DFT results

Task: estimate the MS1 result for InBNP (P3m1).
Answer: E_f -0.1 eV per atom

Q: What does MACE-MPA-0 (machine-learned potential) give for Ba2Ag3Ga (Pmm2)?
A: The E_f is -0.3 eV per atom.